DFT results

Task: estimate the PBEsol ΔSCF on r²SCAN+rVV10 geometries result for a surface Al atom (bonded to 3 N, and to N of the adsorbate; level with the adsorbate-free surface's top heavy atom) beside intact adsorbed SiH3(NiPr2) on pristine AlN (10-10) facet (coverage 1.08 per nm²) (remark: its lab check passed, but had no case like this; its calibration, in a metal, may not carry over; at best metastable, as a reacted form is lower).
Answer: Al 2p3/2 binding energy (referenced to the vacuum level of the adsorbate-free surface, calibrated to one measured line) 77.98 eV